tetragonal LiRbTe in P4/nmm was studied in r²SCAN+rVV10, where its bulk modulus equals 21 GPa.

cubic lithium iodide was studied in DFT-r2SCAN, where its bulk modulus equals 21 GPa. Experiment gives it a bulk modulus of 17.26 GPa (298 K, isothermal).